DFT results

reaction Ru(cod)(CO)3* → Ru(cod)(CO)2* + CO* on Ru(0001) precovered with 10.1 H per nm², 1.59 nm² cell, cod: 1,5-cyclooctadiene by rev-vdW-DF2 (remark: this method missed its lab check on clean surfaces' barriers; a bond is so stretched that an adsorbate may be little more than its pieces; a ligand is bound by another atom than usual; the search may have missed a lower arrangement of the layer) -> transition-state energy relative to the adsorbed reactant 0.05 eV
Nb-doped KTaO3 perovskite (4 Nb replacing Ta per 8 f.u.), one quasi-random cell, stress-free, space group Cc, pseudocubic axes a ≤ b ≤ c by r²SCAN+rVV10 (remark: not checked against measurements; includes local shifts around the defects) -> site-averaged Ta polar displacement δ_a 0.045 Å, site-averaged Ta polar displacement δ_b 0.045 Å, average Ta polar off-centering along c 0.045 Å
Si0.5Ge0.5(100)-(2×1), with one H on each dimer atom, etch step (*Si)GeF3 + HF(g) → *SiH + GeF4(g) (HF breaking the last Ge-Si back bond; once the site has reacted with 2 HF), at the Ge that starts bonded to F at 1.73, F at 1.75, F at 1.75 and Si at 2.39 Å, whose 2.39 Å bond breaks, 1.22 nm² cell by r²SCAN+rVV10 (remark: one random arrangement of the alloy) -> ΔZPE‡ (relative to the adsorbed state) -0.16 eV, zero-point energy correction to the TS energy with respect to the isolated reactants -0.09 eV, change in zero-point energy upon adsorption, before reaction 0.07 eV
cubic SZn, nearest-neighbor Al_Zn–Al_Zn pair, charge 0, atom: Al with 4 S at 2.32 to 2.80 Å and 1 Al at 2.56 Å, part of the defect by HSE06 ΔSCF on r²SCAN geometries (remark: such values missed their lab check, which had only other elements) -> ΔE_B(Al 2p) relative to Al_Zn (q = +1) -1.53 eV
atomic N on the Si/Ti-terminated C54-TiSi2(131) surface, axes a < b < c, 1.4 N atoms/nm², most stable site by rev-vdW-DF2 -> maximum host-atom displacement 0.21 Å, host strain energy E_strain 0.30 eV
non-crystalline Si2N2O with functional groups at areal densities of 1.7 nm⁻² (NH2), 3.4 nm⁻² (OH) and 3.4 nm⁻² (NH), etch step (*N)(*O)2Si(NH2) + HF(g) → (*N)(*O)2SiF + NH3(g) (HF replacing NH2, with a neighbouring group of the surface as the proton's relay), at the Si that starts bonded to O at 1.63, O at 1.64, N at 1.71 and N at 1.72 Å, whose 1.71 Å bond breaks, 1.18 nm² cell by r²SCAN+rVV10 (remark: its edge-sharing tetrahedra may be unusually reactive; one patch of a glass that a learned potential made; one site of one small amorphous model; the surface is metastable, as it has a lower form) -> product Si-F bond length (new bond) 1.59 Å, product N-H bond length (new bond) 1.01 Å
the reaction Ir(CH2CHCH2)3* → Ir(CH2CHCH2)2(CH2CHCH)* + H* on Ir(111) by rev-vdW-DF2 -> r(C···H) of the scissile bond in the transition structure 1.40 Å, absolute value of the transition-state imaginary frequency, frozen slab 384 cm-1, q_Bader(ads) at the TS 0.26 e, E_ZPE(TS) − E_ZPE(IS) -0.06 eV
Zr silicate Zr-O scission by HF with H3O⁺ (aqueous, cluster model Zr(OH)3-OSi(OH)3), 3 further explicit waters, etchant at 1 mol/L, its parts already together, a path on which the metal first binds the new group by ωB97M-V/SMD//B3LYP-D4 (remark: this method missed its lab check; includes the metal's uptake of water; the metal may hold too few waters; forms with a further bridge, which can be much lower, were left out) -> Gibbs free energy of TS2 (3 H transfers) relative to the separated reactants at 25 °C -84.8 kJ mol⁻¹, relative Gibbs energy of TS3 (Zr-O scission, 25 °C, separated reactants = 0) -68.1 kJ mol⁻¹
gas-phase insertion reaction of SiHCl with Si(CH3)4 giving CH3SiHClSi(CH3)2CH3 by r²SCAN-D4//ωB97X-D3(BJ) (remark: the same calculation in ωB97M-V missed its lab check on activation energies) -> activation enthalpy at 298 K relative to the separated reactants on the singlet surface 42.8 kJ mol⁻¹
B occupying a lattice site of Si with additional H near the interface between a film of Si3N4 and its Si(001) substrate, 0.7 Å into the Si from interface 1 by HSE06 (remark: one site in one model; this method missed its lab check) -> A_iso(29Si) of the atom with the highest spin population, q = -1 -272.2 MHz
amorphous mixed oxide of indium, gallium and zinc in the atomic proportions 3:1:1, In atom (bonded to 6 O; 3.65 Å from the defect) at an O vacancy holding two H (charge 0; as two H on metals; the missing O was bonded to 2 In and 1 Ga; nearest metals In at 1.8 Å, Ga at 2.0 Å, In at 2.9 Å, Zn at 3.1 Å and In at 3.3 Å) by r2SCAN (remark: such values missed their lab check, which had only other elements; a learned potential made the glass; includes a lasting rearrangement of the glass) -> C_Q(¹¹⁵In) 148 MHz, quadrupolar asymmetry 0.46
near-interface Zn_Al in an a-Al2O3/a-InGaZnO4 stack, 0.0 Å into the amorphous InGaZnO4 from interface 1, at a site bonded to 5 O, Fermi level at the VBM of amorphous InGaZnO4, against hcp Zn and fcc Al by HISS (remark: one site in one model; a hybrid's energy for a metal is a doubtful reference; not checked against measurements) -> E_form(q = +1) 3.98 eV, E_form(q = 0) 6.47 eV, E_form(q = -1) 8.20 eV